{"formula": "Mg4CuIn", "sg": "C2/c", "case": "Sn substituting for Mg (13-fold site), 1 in 16", "xc": "hybrid DFT (HSE06)", "ΔE_sub [eV]": 0.18}
{"formula": "gamma′-Ni3Al", "sg": "Pm-3m", "case": "Rh substituting for Al, 1 in 8", "xc": "DFT (r2SCAN)", "ΔE_sub [eV]": 2.13}
{"formula": "monoclinic Hf2InTe4", "sg": "P2/m", "case": "neutral vacancy on the Te sublattice (5-fold site), 28-atom host supercell, chemical potentials taken from the elemental phases", "xc": "BEEF-vdW", "remark": "doubtful: it includes the strain energy of another functional's geometry", "E_f [eV]": 2.08}
{"formula": "orthorhombic Zr3TaN2", "sg": "Cmcm", "case": "neutral O in an interstitial position, simulation box of 24 atoms", "xc": "DFT (r2SCAN)", "largest displacement of a host atom [Å]": 0.265}
{"formula": "Ru6Al5P", "sg": "Immm", "case": "neutral Al vacancy (site 1 of 3), 24-atom cell", "xc": "DFT (r2SCAN)", "mean outward relaxation of the nearest neighbours around the defect [Å]": -0.010, "largest displacement of a host atom [Å]": 0.107}
{"formula": "monoclinic SrSnS2", "sg": "P2_1/m", "case": "(100) facet, 12.6 Å thick film", "xc": "HISS", "theoretical smallest valence-to-conduction band gap at the same k-point [eV]": 1.887}
{"formula": "Mn2Si3Ge", "sg": "Amm2", "xc": "DFT (PBEsol)", "excess enthalpy over a mechanical mixture of I4/mmm MnSi2 and I4/mmm MnGe2 [meV atom⁻¹]": 28.93}
{"formula": "rhombohedral CoCu", "sg": "R-3m", "case": "(10-11) facet, 8.5 Å thick film", "xc": "DFT (r2SCAN)", "work function Φ [eV]": 4.76}
{"formula": "CrPO5", "case": "Si substituting for P in a sheet, 1 in 4", "xc": "HSE12s", "remark": "doubtful: differences from other cells or methods may come from unequal k-meshes, smearings or other settings", "theoretical width of the largest electronic gap close to E_F [eV]": 2.718, "theoretical HOMO-LUMO gap [eV]": 0.713, "max. atomic spin moment m_s [μ_B]": 1.058}
{"formula": "orthorhombic TiV3O8", "sg": "C222", "xc": "DFT (r2SCAN)", "volumetric mass density [g/cm3]": 4.149, "nearest-neighbor distance averaged over all atoms [Å]": 1.914, "length of lattice vector a [Å]": 5.334, "unit-cell edge length b [Å]": 9.262, "lattice parameter c [Å]": 5.325, "average distance from Ti to its 6 nearest neighbors [Å]": 1.949}
{"formula": "Zr3S2Se3Te", "case": "neutral antisite Se on the Zr sublattice (next to 1 S, 4 Se and 1 Te) in a sheet, 27-atom host supercell, chemical potentials taken from the elemental phases", "xc": "hybrid DFT (HSE06)", "E_f [eV]": 5.61}
{"formula": "orthorhombic La2PdAs", "sg": "Cmcm", "case": "neutral vacancy on the As sublattice, 32-atom host supercell, chemical potentials taken from the elemental phases", "xc": "SOGGA", "remark": "doubtful: it includes the strain energy of another functional's geometry", "E_f [eV]": 3.64}